Computed values

We ran rev-vdW-DF2 on Ti_Ni in FM Ni(100) (site depth 5.2 Å) and found that its Ti z-coordinate relative to the top atoms of the clean slab (positive towards vacuum) is -5.16 Å, its distance of Ti from the ideal lattice position is 0.03 Å, its minimum Ti–Ni interatomic distance is 2.47 Å, its Bader charge of the titanium atom is 1.27 e, its change in the slab's magnetic moment is -3.7 μB and its maximal displacement magnitude among host atoms is 0.07 Å.

When Ti_Si in tetragonal MoSi2(110) (Mo/Si termination, site depth 4.5 Å) is calculated with rev-vdW-DF2, the Ti z-coordinate relative to the top atoms of the clean slab (positive towards vacuum) is -4.49 Å, the distance of Ti from the ideal lattice position is 0.06 Å, the minimum Ti–Si interatomic distance is 2.62 Å, the minimum Ti–Mo interatomic distance is 2.62 Å, the Bader charge of the titanium atom is 1.15 e and the maximal displacement magnitude among host atoms is 0.07 Å.

When Ti_Mo in the outermost atomic layer of Mo(100) is calculated with rev-vdW-DF2 (remark: a whole plane shifted sideways, so it may depend on the slab's size), the Ti z-coordinate relative to the top atoms of the clean slab (positive towards vacuum) is 0.10 Å, the distance of Ti from the ideal lattice position is 0.26 Å, the minimum Ti–Mo interatomic distance is 2.64 Å, the Bader charge of the titanium atom is 0.87 e and the maximal displacement magnitude among host atoms is 0.34 Å.

We ran rev-vdW-DF2 on the RhAl(110) slab with one Ti atom substituted at the Al site 4.3 Å below its Al/Rh-terminated surface and found that its Ti z-coordinate relative to the top atoms of the clean slab (positive towards vacuum) is -4.27 Å, its distance of Ti from the ideal lattice position is 0.04 Å, its minimum Ti–Rh interatomic distance is 2.54 Å, its minimum Ti–Al interatomic distance is 3.00 Å, its Bader charge of the titanium atom is 1.39 e and its maximal displacement magnitude among host atoms is 0.06 Å.

We ran rev-vdW-DF2 on the CoAl(110) slab with one Ti atom substituted at the Al site 4.1 Å below its Al/Co-terminated surface and found that its Ti z-coordinate relative to the top atoms of the clean slab (positive towards vacuum) is -4.09 Å, its distance of Ti from the ideal lattice position is 0.03 Å, its minimum Ti–Co interatomic distance is 2.43 Å, its minimum Ti–Al interatomic distance is 2.84 Å, its Bader charge of the titanium atom is 1.20 e and its maximal displacement magnitude among host atoms is 0.05 Å.

We ran rev-vdW-DF2 on Ti in place of one Rh atom 0.8 Å below the Si-terminated MnP-type RhSi(011) surface (axes b < a < c) and found that its Ti z-coordinate relative to the top atoms of the clean slab (positive towards vacuum) is -0.54 Å, its distance of Ti from the ideal lattice position is 0.27 Å, its minimum Ti–Si interatomic distance is 2.50 Å, its minimum Ti–Rh interatomic distance is 2.69 Å, its Bader charge of the titanium atom is 1.25 e and its maximal displacement magnitude among host atoms is 0.27 Å.

We ran rev-vdW-DF2 on Ti in place of one Cu atom 3.6 Å below the Cu(100) surface and found that its Ti z-coordinate relative to the top atoms of the clean slab (positive towards vacuum) is -3.53 Å, its distance of Ti from the ideal lattice position is 0.02 Å, its minimum Ti–Cu interatomic distance is 2.57 Å, its Bader charge of the titanium atom is 1.23 e and its maximal displacement magnitude among host atoms is 0.11 Å.